harmonic transition-state theory on RPBE//rev-vdW-DF2 gives the reaction Ir(EtCp)(cod)* → Ir(cyclo[C(CHCH3)CHCHCHCH])(cod)* + H* on Ir(211) precovered with 7.7 NH per nm² (1.82 nm² cell, cod: 1,5-cyclooctadiene) (remark: may be too fast, as any rise to the separated fragments isn't counted) a log10 of the reactive sticking coefficient at 300 °C, neglecting site blocking by the layer of -23.2.

harmonic transition-state theory on optB88-vdW//rev-vdW-DF2 predicts that the decomposition of surface-bound CH₃CH(CH₃)OH to surface-bound CH₃CH(CH₃)O and H on Mo(110) with 2.7 coadsorbed CH₂CHCH₂ per nm² (1.12 nm² cell) (remark: the same calculation in rev-vdW-DF2 missed its lab check on clean surfaces' barriers; the barrier may be too high, as the path starts above the reactants' lowest state; any barrier to entering the layer is left out; may be too fast, as any rise to the separated fragments isn't counted) has a log10 of the reactive sticking coefficient at 300 °C, neglecting site blocking by the layer of -0.3.

harmonic transition-state theory on rev-vdW-DF2 gives the reaction Rh(EtCp)(chd)* → Rh(chd)* + (EtCp)* on Rh(111) precovered with 7.6 O per nm² (1.57 nm² cell, chd: 1,3-cyclohexadiene) (remark: this method missed its lab check on clean surfaces' barriers; the layer has a lower arrangement that the search missed; counts from the reactant's rearranged layer; the top may be too high, as its layer is in a higher form than the reactant's; the search may have missed a lower arrangement of the layer; any barrier to entering the layer is left out; DFT didn't follow the whole path; may be too fast, as any rise to the separated fragments isn't counted) a log10 of the reactive sticking coefficient at 300 °C, neglecting site blocking by the layer of -6.7.

harmonic transition-state theory on rev-vdW-DF2 predicts that the reaction Ru(C6H6)(chd)* → Ru(chd)* + C6H6* on Ru(10-15) precovered with 11.8 H per nm² (1.69 nm² cell, chd: 1,3-cyclohexadiene) (remark: this method missed its lab check on clean surfaces' barriers; may be too fast, as any rise to the separated fragments isn't counted) has a log10 of the reactive sticking coefficient at 300 °C, neglecting site blocking by the layer of 0.0.